First-principles data

With r2SCAN, we obtain for Ti$_{3}$PN$_{2}$ (space group P6$_{3}$/mmc, #194) a unscreened plasma energy of free electrons of 4.44 eV, a least unscreened plasma energy over polarisations of 4.20 eV, a lowest plasmon of 17.18 eV, a plasmonic quality −ε1/ε2 at 633 nm of 1.0, a sunlight absorbed by an opaque piece of 32 % and a daylight through a 10 nm film of 31 %. With r2SCAN, we obtain for ZnCuLa$_{2}$As$_{2}$O$_{2}$ (space group P-4m2, #115) a unscreened plasma energy of free electrons of 2.63 eV, a least unscreened plasma energy over polarisations of 1.11 eV, a lowest plasmon of 1.37 eV, a width of clear window above plasmon of 0.94 eV, a sunlight absorbed by an opaque piece of 67 % and a daylight through a 10 nm film of 74 %. With r2SCAN, we obtain for SrNiPdGa2 (space group I-4m2) a unscreened plasma energy of free electrons of 5.38 eV, a least unscreened plasma energy over polarisations of 5.07 eV, a lowest plasmon of 12.58 eV, a plasmonic quality −ε1/ε2 at 633 nm of 0.59, a sunlight absorbed by an opaque piece of 35 % and a daylight through a 10 nm film of 37 %. With r2SCAN, we obtain for AlMn$_{3}$Ta$_{2}$ (space group P6$_{3}$/mmc, #194) a unscreened plasma energy of free electrons of 1.92 eV, a lowest plasmon of 19.98 eV, a sunlight absorbed by an opaque piece of 41 %, a daylight through a 10 nm film of 18 % and a mean interband ε2 from 800 to 2500 nm of 47. With r2SCAN, we obtain for NiAgTe (space group P4/nmm, #129) a unscreened plasma energy of free electrons of 4.17 eV, a least unscreened plasma energy over polarisations of 3.64 eV, a lowest plasmon of 14.41 eV, a sunlight absorbed by an opaque piece of 54 %, a daylight through a 10 nm film of 35 % and a width of hyperbolic range of 0.00 eV. Calculations on Ta3Nb4W4 (space group C2/m) with r2SCAN yield a unscreened plasma energy of free electrons of 6.19 eV, a least unscreened plasma energy over polarisations of 6.08 eV, a lowest plasmon of 14.58 eV, a plasmonic quality −ε1/ε2 at 633 nm of 0.10, a sunlight absorbed by an opaque piece of 33 % and a daylight through a 10 nm film of 21 %. Calculations on Bi$_{4}$Rh$_{2}$Mg (space group R-3m, #166) with r2SCAN+rVV10 yield a unscreened plasma energy of free electrons of 4.25 eV, a least unscreened plasma energy over polarisations of 3.13 eV, a lowest plasmon of 15.47 eV, a plasmonic quality −ε1/ε2 at 633 nm of 0.34, a sunlight absorbed by an opaque piece of 38 % and a daylight through a 10 nm film of 25 %. With r2SCAN, we obtain for Hf2TiRh9 (space group P4/mmm) a unscreened plasma energy of free electrons of 5.62 eV, a least unscreened plasma energy over polarisations of 5.26 eV, a lowest plasmon of 10.07 eV, a plasmonic quality −ε1/ε2 at 633 nm of 0.14, a sunlight absorbed by an opaque piece of 36 % and a daylight through a 10 nm film of 16 %. Calculations on ThRu3B2 (space group P6/mmm) with r2SCAN yield a unscreened plasma energy of free electrons of 4.44 eV, a least unscreened plasma energy over polarisations of 3.80 eV, a lowest plasmon of 13.24 eV, a sunlight absorbed by an opaque piece of 44 %, a daylight through a 10 nm film of 22 % and a width of hyperbolic range of 0.00 eV. Calculations on Au$_{4}$LaGe$_{2}$ (space group P4$_{2}$/mnm, #136) with r2SCAN yield a unscreened plasma energy of free electrons of 3.79 eV, a least unscreened plasma energy over polarisations of 3.58 eV, a lowest plasmon of 12.55 eV, a plasmonic quality −ε1/ε2 at 633 nm of 0.12, a sunlight absorbed by an opaque piece of 40 % and a daylight through a 10 nm film of 20 %. Calculations on Pd$_{2}$Y$_{3}$Ge$_{3}$ (space group Cmcm, #63) with r2SCAN yield a unscreened plasma energy of free electrons of 2.66 eV, a least unscreened plasma energy over polarisations of 1.70 eV, a lowest plasmon of 14.96 eV, a sunlight absorbed by an opaque piece of 51 %, a daylight through a 10 nm film of 31 % and a width of hyperbolic range of 0.00 eV. With r2SCAN, we obtain for CrW$_{5}$V$_{4}$ (space group P4/mmm, #123) a unscreened plasma energy of free electrons of 6.82 eV, a least unscreened plasma energy over polarisations of 6.19 eV, a lowest plasmon of 12.19 eV, a sunlight absorbed by an opaque piece of 36 %, a daylight through a 10 nm film of 17 % and a width of hyperbolic range of 0.00 eV. With r2SCAN, we obtain for HfCoAl (space group P-62m) a unscreened plasma energy of free electrons of 2.62 eV, a least unscreened plasma energy over polarisations of 2.14 eV, a lowest plasmon of 17.58 eV, a sunlight absorbed by an opaque piece of 46 %, a daylight through a 10 nm film of 15 % and a width of hyperbolic range of 0.00 eV. Calculations on BaLa2Ag (space group P4mm) with r2SCAN yield a unscreened plasma energy of free electrons of 3.00 eV, a least unscreened plasma energy over polarisations of 2.57 eV, a lowest plasmon of 9.23 eV, a plasmonic quality −ε1/ε2 at 633 nm of 0.56, a sunlight absorbed by an opaque piece of 39 % and a daylight through a 10 nm film of 34 %. Calculations on CaYMg6 (space group Amm2) with r2SCAN yield a unscreened plasma energy of free electrons of 4.13 eV, a least unscreened plasma energy over polarisations of 3.96 eV, a lowest plasmon of 10.80 eV, a plasmonic quality −ε1/ε2 at 633 nm of 1.2, a sunlight absorbed by an opaque piece of 27 % and a daylight through a 10 nm film of 35 %. Calculations on Ti$_{2}$Si$_{2}$AsSe (space group P4mm, #99) with r2SCAN yield a unscreened plasma energy of free electrons of 3.60 eV, a least unscreened plasma energy over polarisations of 1.99 eV, a lowest plasmon of 19.95 eV, a sunlight absorbed by an opaque piece of 48 %, a daylight through a 10 nm film of 19 % and a width of hyperbolic range of 0.00 eV. With r2SCAN, we obtain for Y2PtAg (space group P21/m) a unscreened plasma energy of free electrons of 3.61 eV, a least unscreened plasma energy over polarisations of 2.95 eV, a lowest plasmon of 11.99 eV, a plasmonic quality −ε1/ε2 at 633 nm of 0.52, a sunlight absorbed by an opaque piece of 39 % and a daylight through a 10 nm film of 41 %. With r2SCAN, we obtain for Al$_{2}$CuTa$_{3}$C (space group Fd-3m, #227) a unscreened plasma energy of free electrons of 2.15 eV, a lowest plasmon of 20.13 eV, a plasmonic quality −ε1/ε2 at 633 nm of 0.04, a sunlight absorbed by an opaque piece of 44 %, a daylight through a 10 nm film of 25 % and a mean interband ε2 from 800 to 2500 nm of 40. Calculations on Ni4Rh4Pt (space group I4/mmm) with r2SCAN yield a unscreened plasma energy of free electrons of 5.22 eV, a least unscreened plasma energy over polarisations of 5.13 eV, a plasmonic quality −ε1/ε2 at 633 nm of 0.58, a sunlight absorbed by an opaque piece of 25 %, a daylight through a 10 nm film of 13 % and a width of hyperbolic range of 0.00 eV. With r2SCAN, we obtain for NbHf$_{2}$Te (space group P4/mmm, #123) a unscreened plasma energy of free electrons of 4.19 eV, a least unscreened plasma energy over polarisations of 3.29 eV, a lowest plasmon of 13.68 eV, a plasmonic quality −ε1/ε2 at 633 nm of 0.11, a sunlight absorbed by an opaque piece of 44 % and a daylight through a 10 nm film of 27 %. With r2SCAN, we obtain for AlPtHo (space group Pnma, #62) a unscreened plasma energy of free electrons of 3.67 eV, a least unscreened plasma energy over polarisations of 2.92 eV, a lowest plasmon of 15.38 eV, a plasmonic quality −ε1/ε2 at 633 nm of 0.20, a sunlight absorbed by an opaque piece of 42 % and a daylight through a 10 nm film of 31 %. With r2SCAN, we obtain for NiSmSi$_{3}$ (space group Cmmm, #65) a unscreened plasma energy of free electrons of 4.06 eV, a least unscreened plasma energy over polarisations of 2.56 eV, a lowest plasmon of 17.05 eV, a sunlight absorbed by an opaque piece of 48 %, a daylight through a 10 nm film of 22 % and a width of hyperbolic range of 0.00 eV. With r2SCAN, we obtain for AgCu$_{4}$Sm (space group F-43m, #216) a unscreened plasma energy of free electrons of 3.28 eV, a lowest plasmon of 10.19 eV, a plasmonic quality −ε1/ε2 at 633 nm of 0.20, a sunlight absorbed by an opaque piece of 38 %, a daylight through a 10 nm film of 24 % and a mean interband ε2 from 800 to 2500 nm of 40. With r2SCAN, we obtain for AuNi$_{3}$Y$_{2}$Si$_{4}$ (space group P-4m2, #115) a unscreened plasma energy of free electrons of 4.95 eV, a least unscreened plasma energy over polarisations of 3.98 eV, a lowest plasmon of 17.52 eV, a sunlight absorbed by an opaque piece of 45 %, a daylight through a 10 nm film of 33 % and a width of hyperbolic range of 0.00 eV.